First-principles data

Crystal; System; Functional; Theoretical band gap [eV]
cotunnite-type calcium hydride; (100) facet, slab thickness = 5.9 Å; HSE06@PBE; 4.42